Within r²SCAN+U, Li3CuMn8O16 (Pmm2) is found to have a density of 4.54 g/cm³ and an energy above competing phases of 12 meV/atom.
KCuNiF6 (Pnma) was studied in r²SCAN+U, where its density equals 3.54 g/cm³ and its energy above competing phases equals 4 meV/atom.
Within r²SCAN+U, orthorhombic Cu3MgSi4O12 (Pmc21, #26) is found to have a density of 3.66 g/cm³ and an energy above competing phases of 41 meV/atom.
rhombohedral W6Mn23 (R-3m, #166) was studied in DFT-r2SCAN, where its density equals 10.30 g/cm³, its energy above competing phases equals 234 meV/atom, its cohesive energy equals 3.98 eV/atom and its states at Fermi level equals 0.56 per eV per atom.